Formula & Symmetry & System & Theory & Remark & Result \\
\hline
ordered SnS$_{0.75}$Se$_{1.25}$ & Cm & -1% biaxial strain in the (100) plane & PBEsol+D3(BJ) & - & hole mass (harmonic mean over directions) 0.438 m_e \\
BePbF$_4$ & Pnma & at 1 GPa & LDA & doubtful & hole mass (harmonic mean over directions) 3.235 m_e \\
Cd$_3$ZnSe$_2$Te$_2$ & Cm & - & PBE & - & hole mass (harmonic mean over directions) 0.129 m_e \\
GeS2 & Ibam & +2.4% biaxial strain in the (001) plane & rVV10 & - & hole mass (harmonic mean over directions) 1.900 m_e; energy relative to the unstrained cell 2.349 meV/atom; mean in-plane stress, positive in tension 0.558 GPa \\
ordered In$_{0.5}$Sc$_{0.5}$N & P3m1 & - & PBEsol & doubtful & hole mass (harmonic mean over directions) 0.607 m_e \\
ordered Ge$_{0.25}$Si$_{0.75}$ & Cm & +1.5% uniaxial strain along [100], other dimensions held & GFN1-xTB (tight binding) & - & hole mass (harmonic mean over directions) 0.256 m_e; energy relative to the unstrained cell 2.261 meV/atom; uniaxial stress, positive in tension 2.097 GPa \\
NaLiTa$_2$O$_6$ & P4/mmm & - & PBE & doubtful & hole mass (harmonic mean over directions) 1.794 m_e \\
YGaAlN$_3$ & Cm & - & PBE & - & hole mass (harmonic mean over directions) 1.247 m_e \\
half-Heusler HfNiPb & - & - & PBEsol & doubtful: the gap is so narrow that the bands may be inverted & hole mass (harmonic mean over directions) 0.461 m_e \\
ordered Sn$_{0.5}$Ge$_{2.5}$N$_4$ & R-3m & -1.6% biaxial strain in the (11-20) plane & PBEsol & doubtful & hole mass (harmonic mean over directions) 1.088 m_e \\
ordered In$_{0.2}$Ga$_{0.2}$Al$_{0.6}$P & Imm2 & -1.2% (010) biaxial strain & PBEsol & - & hole mass (harmonic mean over directions) 0.292 m_e; energy relative to the unstrained cell 3.252 meV/atom; mean in-plane stress, positive in tension -2.002 GPa \\
Mg$_2$CdSn$_5$O$_8$ & Pm & - & r²SCAN & - & hole mass (harmonic mean over directions) 1.647 m_e \\
Bi3ScO6 & P3m1 & - & PBEsol & - & hole mass (harmonic mean over directions) 0.681 m_e \\
LaLuO$_3$ & P3m1 & - & PBEsol & doubtful & hole mass (harmonic mean over directions) 1.082 m_e \\
Au3TaS2Te2 & Cmm2 & -2.4% biaxial strain in the (010) plane, other dimensions held & PBE & - & hole mass (harmonic mean over directions) 0.319 m_e \\
BaY2HfO6 & R32 & - & PBEsol & - & hole mass (harmonic mean over directions) 1.603 m_e \\
ordered Sc$_{0.8}$Al$_{0.2}$N & R-3m & - & SCAN & - & hole mass (harmonic mean over directions) 0.407 m_e \\
ordered Cd$_{0.8}$Zn$_{0.2}$S & Imm2 & - & PBE & - & hole mass (harmonic mean over directions) 0.314 m_e; shear modulus (Hill average) 19.70 GPa; Young's modulus (Hill average) 52.88 GPa \\
InGa$_2$P$_3$ & I-4m2 & - & PBE & - & hole mass (harmonic mean over directions) 0.190 m_e \\
SnO$_2$ & P4$_2$/nmc & - & PBEsol & doubtful & hole mass (harmonic mean over directions) 1.051 m_e \\
Mg$_2$ZnO$_3$ & P-3m1 & +2% biaxial strain in the (0001) plane & PBE+D3(BJ) & doubtful & hole mass (harmonic mean over directions) 1.143 m_e \\
BeSe & P4$_2$/mnm & - & PBEsol & - & hole mass (harmonic mean over directions) 0.515 m_e \\
CsCuCl$_2$ & Cmcm & - & PBE & doubtful & hole mass (harmonic mean over directions) 2.685 m_e \\
TaVO$_5$ & P2/m & - & LDA & - & hole mass (harmonic mean over directions) 1.952 m_e \\
ordered Ge$_{1.5}$Si$_{1.5}$N$_4$ & P-6 & - & r²SCAN & doubtful & hole mass (harmonic mean over directions) 4.451 m_e \\
Cd$_5$ZnSSe$_5$ & Cm & - & r²SCAN & - & hole mass (harmonic mean over directions) 0.277 m_e \\
HfSnGe2O8 & I-4 & -0.8% uniaxial strain along [001] & PBEsol & doubtful & hole mass (harmonic mean over directions) 4.591 m_e \\
Sr$_2$HfPbO$_6$ & Amm2 & - & PBE & doubtful & hole mass (harmonic mean over directions) 1.615 m_e \\
ScAl$_3$O$_6$ & Cm & +3.6% biaxial strain in the (100) plane, other dimensions held & vdW-DF-cx & doubtful & hole mass (harmonic mean over directions) 3.122 m_e \\
cubic LaAlO3 & Pm-3m & +3.38% shear strain between [001] and [110] & WC & doubtful & hole mass (harmonic mean over directions) 0.928 m_e \\
ZrO2 & P42/nmc & -3.6% biaxial strain in the (110) plane, other dimensions held & mBJ & doubtful & hole mass (harmonic mean over directions) 1.259 m_e \\
monoclinic MgWO$_4$ & - & -3% biaxial strain in the (010) plane & mBJ & doubtful & hole mass (harmonic mean over directions) 1.769 m_e \\